First-principles data

| compound | case | theory | remark | length of the new In-O bond in the product [Å] | length of the new H-O bond in the product [Å] |
|---|---|---|---|---|---|
| (101)-oriented alpha-cristobalite SiO2 with a silanol number of 4.9 OH/nm2 (all single silanols) | reaction O-In(NMe2)2* + H2O → O-In(NMe2)(OH)* + HNMe2 (co-reactant's ligand exchange; following O-H* + In(NMe2)3 → O-In(NMe2)2* + HNMe2; the grafted In is bonded to one O and one OH of the surface), 1.63 nm² cell | r2SCAN+rVV10 | the starting surface has a lower form | 2.01 | 0.99 |